Simulation summary

orthorhombic V2Rh5Si (space group Pbam) / r²SCAN / formation energy -0.59 eV/atom
CrMn (space group Pm-3m) / r²SCAN / formation energy 0.02 eV/atom